First-principles data

Compound & Space group & Functional & Compression modulus [GPa] \\
\hline
HMnTi & P4/nmm & r2SCAN meta-GGA & 106 \\